Computed values

Q: What does PBEsol (partly with r²SCAN force constants) + T-matrix and Boltzmann transport give for Fe on Ga's site in ZnInGaO4 (space group R3m) (ordered model, neutral, 5 unpaired electrons, 1e20 defects/cm³) (remark: the same calculation in r2SCAN missed its lab check; leaves out scattering by the defect's spin or reorientation; the real, disordered material conducts heat much less well)?
A: The average inverse relaxation time for phonon-defect scattering at 2 THz is 0.31 ns⁻¹.